Simulation summary

[our DFT code (PBEsol)] SiO2: α-quartz with 2 O added, structure da75fe: energy change from the start = -3.16 eV
[PBE] H2N–Si(O)–NH–Si–NH2 dimer under +1% strain: strain and steric energy = 0.42 eV per dimer, ionization energy (IE) = 3.62 eV
[r2SCAN] PtGe2 (Pnnm): D_calc = 10.64 g/cm^3, formation energy with respect to competing phases = 16 meV per atom, cohesive energy per atom = 4.80 eV per atom, total density of states (TDOS) at EF = 0.34 per eV per atom
[VASP (PBE, rigid bands)] H/Si1Ge2Si1/CH3 under 3% compressive strain at a hole density of 1.65×10¹³ cm⁻²: Stark shift of Eg = -30 meV
[r2SCAN] rhombohedral Nd2MgTiO6 (No. 148): D_calc = 6.42 g/cm^3, formation energy with respect to competing phases = 23 meV per atom
[our DFT code and PySCF (periodic CASCI)] Cs2NaInBr6:Mo³⁺ at 8 GPa: ⁴A_2 → ²E transition energy = 1.069 eV, E_abs(⁴T_2) = 2.686 eV, E_Stokes(⁴T_2) = 0.410 eV, optical emission energy = 1.069 eV
[r2SCAN+rVV10] laurionite-type Ba(OH)I: cell volume per atom = 24.6 Å3/atom
[VASP (LDA)] Tl displaced from its lattice site in GaP at −1.5% strain: displacement energy Ed = 15.2 eV, knock-on threshold electron energy = 796 keV, Frenkel pair formation energy = 6.44 eV, Ω_rel (pair) = -4.80 Å^3
[vdW-DF3-opt2] PbFCl-type SrBrF: D_calc = 4.81 g/cm^3, formation energy with respect to competing phases = -67 meV per atom
[r2SCAN] monoclinic NpO3 (No. 12): total magnetic moment per atom = 0.00 μB per atom
[r2SCAN+rVV10] rhombohedral SrBNCl2 (No. 160): total magnetic moment per atom = 0.00 μB per atom
[r2SCAN] cubic Ba2PbHfO6 (No. 225): ΔHf = -2.79 eV per atom